DFT results

* TiRu3Al2, slab cut parallel to the (010) plane, ~13 Å slab cut parallel to {110} of the cubic parent structure, with Ga occupying the outermost Al sites: HSE06 workfunction 4.69 eV
* Fe6AlSi5(001) surface in Immm, no. 71, film thickness 17.5 Å: r2SCAN (remark: doubtful: the cells may be in different spin or electronic states, so their differences needn't come from the stated change) workfunction 4.87 eV
* Ag2HfCl6, neutral vacant silver site (Va_{Ag}) in a sheet, simulation box of 36 atoms: r2SCAN workfunction 7.26 eV
* CmO2(311) surface in Fm-3m, no. 225, film thickness 9.7 Å: PBEsol (remark: doubtful) workfunction 4.66 eV
* CoAl6Ge2(10-10) surface in P-62m, no. 189, film thickness 5.7 Å: SOGGA (remark: doubtful) workfunction 4.31 eV
* GeP, neutral germanium antisite on the phosphorus site (Ge_{P}) in a sheet, simulation box of 48 atoms: PBEsol (remark: doubtful: a missing or small moment may come from starting with too little spin, or none) workfunction 5.56 eV
* PtSnV2Se8 in C2/m, sheet, 2 layers: rVV10 (remark: doubtful: the cells may differ in a second way, such as a distortion that only some of them made, so their differences needn't come from the stated change) workfunction 5.40 eV
* Sc2RhZn(110) surface in Fm-3m, no. 225, film thickness 9.2 Å: WC workfunction 3.61 eV
* Hf3IrAl3Si2(10-10) surface in P-62m, no. 189, film thickness 11.3 Å: r2SCAN+D3(BJ) workfunction 3.63 eV
* NbW2Mo8 in C2/m, (110) surface, 8.3 Å film: r2SCAN workfunction 4.12 eV
* Mg3WRh4 in I4/mmm, (100) surface, 10.9 Å film: PBEsol workfunction 4.45 eV
* Pd3Te, slab cut parallel to the (110) plane, ≈14 Å thick, Pd → Pt substitution at the outermost Pd sites: PBEsol (remark: doubtful: the cells may differ in a second way, such as a distortion that only some of them made, so their differences needn't come from the stated change) workfunction 4.56 eV
* Y3GeTe2(10-10) surface in P-3m1, no. 164, film thickness 11.0 Å: r2SCAN+SOC workfunction 3.38 eV
* HfNb2VC4(100) surface in I4/mmm, no. 139, film thickness 4.4 Å: optPBE-vdW workfunction 3.52 eV
* BaSr2FeO5(010) surface in Immm, no. 71, film thickness 11.7 Å: HSE06 (remark: doubtful) workfunction 4.44 eV
* Fe5Si(11-20) surface in P-3m1, no. 164, film thickness 5.9 Å: r2SCAN workfunction 4.80 eV